Q: What does GGA-PBEsol give for NbTiN2 [C2/m, monoclinic]?
A: The minimum first-shell distance around Ti is 2.081 angstrom and the longest center-to-vertex distance in the Ti coordination polyhedron is 2.158 angstrom.

Q: What does GGA-PBEsol give for MoTiH [Cm, monoclinic]?
A: The minimum first-shell distance around Ti is 1.887 angstrom and the longest center-to-vertex distance in the Ti coordination polyhedron is 1.887 angstrom.